Calculated properties

atomic carbon (one atom) on free-standing perfect graphene (where it lands) was studied in r2SCAN+rVV10, where its distance d from the membrane midplane equals 1.53 Å, its Bader charge on C equals 0.01 e, its magnetic moment on C within the projector augmented-wave sphere equals 0.12 μB, its shortest distance from the guest C to the sheet's C equals 1.53 Å, its max. atomic displacement (sheet) equals 0.47 Å and its net spin moment equals 0.00 μB.
single Nb atom on freestanding pristine monolayer 1T-SnS₂ (at its deepest site) was studied in r2SCAN+rVV10 (remark: a lower state that displaces an atom of the sheet isn't counted), where its vertical distance from the sheet midplane equals 1.17 Å, its Bader charge of Nb equals 1.52 e, its Hirshfeld spin population of Nb, N↑ − N↓ equals 0.57 μB and its shortest Nb-Sn distance equals 2.70 Å.
Within r2SCAN+rVV10, one Cd atom on substrate-free monolayer 1H-MoTe₂ with one vacant Mo site (at its deepest site) is found to have a vertical distance from the sheet midplane of 0.00 Å, a Bader charge of Cd of 0.56 e, a Hirshfeld spin population of Cd, N↑ − N↓ of 0.07 μB, a net magnetic moment (spin) of 4 μB and a shortest Cd-Te distance of 2.88 Å.
one F atom on free-standing graphene with a trivacancy (at the transition state for passing through) was studied in r2SCAN+rVV10, where its distance d from the membrane midplane equals 0.01 Å, its Bader charge on F equals -0.69 e, its magnetic moment on F within the projector augmented-wave sphere equals 0.00 μB, its minimum interatomic distance d_min between guest fluorine and the sheet's carbon equals 1.32 Å, its max. atomic displacement (sheet) equals 0.04 Å and its ΔE_def of the membrane equals 0.06 eV.
Within r2SCAN+rVV10, one Cr atom adsorbed on 4% biaxially tensile-strained free-standing pristine monolayer 1H-WSe₂ (at its deepest site) is found to have a vertical distance from the sheet midplane of 0.01 Å, a Bader charge of Cr of 0.79 e, a Hirshfeld spin population of Cr, N↑ − N↓ of 1.41 μB, a net magnetic moment (spin) of 2 μB, a shortest Cr-W distance of 2.39 Å and a shortest Cr-Se distance of 2.51 Å.
an isolated Cr atom on suspended defect-free graphene, strained 2% biaxially in tension (where it lands) was studied in r2SCAN+rVV10 (remark: this method missed its lab check), where its vertical distance from the sheet midplane equals 2.30 Å.